[HSE06 hybrid DFT] IrRhNi2 (I-4m2), (100) surface, 3.6 Å film: theoretical energy band gap = 0.00 eV